ScAu4In (#65) by r2SCAN -> wavelength (dip in reflectance) 700 nm, reflectance (dip in reflectance) 52 %
BaMg2Zn6 (#71) by r2SCAN -> wavelength (dip in reflectance) 650 nm, reflectance (dip in reflectance) 64 %